Simulation summary

## Ba₃Mn₂IrO₉ (R3̄m)
DFT-r2SCAN results
nearest neighbours (Mn–O): 1.92 Å
nearest neighbours (Ir–O): 2.00 Å
nearest neighbours (Ba–O): 2.83 Å

## Sn₃SbF₉ (Pbcm)
DFT-r2SCAN results
nearest neighbours (Sb–F): 1.94 Å
nearest neighbours (Sn–F): 2.07 Å

## Ag2ZnSiS4 (Pc)
DFT-r2SCAN results
nearest neighbours (Si–S): 2.13 Å
nearest neighbours (Zn–S): 2.32 Å
nearest neighbours (Ag–S): 2.51 Å

## Zr₃TeCl₇ (P3m1)
r²SCAN+rVV10 results
nearest neighbours (Zr–Cl): 2.54 Å
nearest neighbours (Zr–Te): 2.82 Å

## Li₂IBr·2H₂O (Pmm2)
r²SCAN+rVV10 results
nearest neighbours (O–H): 0.98 Å
nearest neighbours (Li–O): 2.02 Å
nearest neighbours (H–I): 2.50 Å
nearest neighbours (H–Br): 2.52 Å

## Sc₅Hf₃N₈ (R3̄m)
DFT-r2SCAN results
nearest neighbours (Hf–N): 2.23 Å
nearest neighbours (Sc–N): 2.25 Å

## SrGa₄O₇ (C2/c)
DFT-r2SCAN results
nearest neighbours (Ga–O): 1.80 Å
nearest neighbours (Sr–O): 2.49 Å

## stannite-type Cu₂CdGeTe₄
r²SCAN+rVV10 results
nearest neighbours (Cu–Te): 2.56 Å
nearest neighbours (Ge–Te): 2.63 Å
nearest neighbours (Cd–Te): 2.82 Å

## CaEuBr₄ (P2/m)
r²SCAN+rVV10 results
nearest neighbours (Ca–Br): 2.90 Å
nearest neighbours (Eu–Br): 3.00 Å

## Ba₃Si₂As₄ (C2/c)
r²SCAN+rVV10 results
nearest neighbours (Si–As): 2.35 Å
nearest neighbours (Ba–As): 3.25 Å

## mackinawite (FeS) (P4/nmm)
r²SCAN+rVV10 results
nearest neighbours (Fe–S): 2.29 Å

## Co8RuS8 (Fm-3m)
DFT-r2SCAN results
nearest neighbours (Co–S): 2.12 Å
nearest neighbours (Ru–S): 2.36 Å

## A-phase VO₂ (P4/ncc)
r²SCAN+U results
nearest neighbours (V–O): 1.65 Å

## KFe(CO)₃(CN)₃ (R3̄)
r²SCAN+rVV10 results
nearest neighbours (C–O): 1.14 Å
nearest neighbours (C–N): 1.16 Å
nearest neighbours (Fe–C): 1.80 Å
nearest neighbours (K–N): 2.78 Å

## Ba₃ThSe₅S₂ (Imm2)
r²SCAN+rVV10 results
nearest neighbours (S–S): 2.10 Å
nearest neighbours (Se–Se): 2.37 Å
nearest neighbours (Th–S): 2.89 Å
nearest neighbours (Th–Se): 2.94 Å
nearest neighbours (Ba–Se): 3.22 Å
nearest neighbours (Ba–S): 3.25 Å

## TiNbC2 (P4/mmm)
DFT-r2SCAN results
nearest neighbours (Nb–C): 2.20 Å
nearest neighbours (Ti–C): 2.20 Å

## Y₃Sn₄ (Cmcm)
DFT-r2SCAN results
nearest neighbours (Sn–Sn): 2.93 Å
nearest neighbours (Y–Sn): 3.05 Å

## fluorite ZrO₂
DFT-r2SCAN results
nearest neighbours (Zr–O): 2.20 Å

## ordered TiCoIrGa₀.₅Al₀.₅ (P4̄m2)
DFT-r2SCAN results
nearest neighbours (Ir–Al): 2.59 Å
nearest neighbours (Ti–Ir): 2.59 Å
nearest neighbours (Co–Ga): 2.60 Å
nearest neighbours (Ti–Co): 2.60 Å

## SrCaPdAl (R3m)
r²SCAN+rVV10 results
nearest neighbours (Pd–Al): 2.50 Å
nearest neighbours (Ca–Al): 3.16 Å
nearest neighbours (Sr–Pd): 3.34 Å

## B19 MoIr
DFT-r2SCAN results
nearest neighbours (Mo–Ir): 2.71 Å

## Ti₃Te₄ (C2/m)
r²SCAN+rVV10 results
nearest neighbours (Ti–Te): 2.72 Å

## MgV8O20 (Pm)
r²SCAN+U+rVV10 results
nearest neighbours (V–O): 1.57 Å
nearest neighbours (Mg–O): 1.98 Å

## La₂GaN₃ (C2/c)
DFT-r2SCAN results
nearest neighbours (Ga–N): 1.91 Å
nearest neighbours (La–N): 2.46 Å

## Ag₂Ti₄O₉ (C2/m)
DFT-r2SCAN results
nearest neighbours (Ti–O): 1.72 Å
nearest neighbours (Ag–O): 2.28 Å

## C₁₂H₁₈Al₂Cl₆S₂ (C2/c)
r²SCAN+rVV10 results
nearest neighbours (C–H): 1.08 Å
nearest neighbours (C–C): 1.39 Å
nearest neighbours (C–S): 1.83 Å
nearest neighbours (Al–Cl): 2.12 Å

## Ni₃Sn(PO₄)₄ (Pm)
DFT-r2SCAN results
nearest neighbours (P–O): 1.50 Å
nearest neighbours (Ni–O): 1.85 Å
nearest neighbours (Sn–O): 2.00 Å

## alarsite (AlAsO₄)
DFT-r2SCAN results
nearest neighbours (As–O): 1.67 Å
nearest neighbours (Al–O): 1.75 Å

## CuGeO3 (C2/m)
r²SCAN+rVV10 results
nearest neighbours (Ge–O): 1.76 Å
nearest neighbours (Cu–O): 1.94 Å

## La3As2 (R-3m)
r²SCAN+rVV10 results
nearest neighbours (La–As): 3.00 Å

## AgNb₂Se₂S₄ (C2/m)
r²SCAN+rVV10 results
nearest neighbours (Ag–S): 2.47 Å
nearest neighbours (Nb–S): 2.47 Å
nearest neighbours (Ag–Se): 2.59 Å

## Ba₂LaNbO₆ (C2/m)
DFT-r2SCAN results
nearest neighbours (Nb–O): 2.00 Å
nearest neighbours (La–O): 2.39 Å
nearest neighbours (Ba–O): 2.69 Å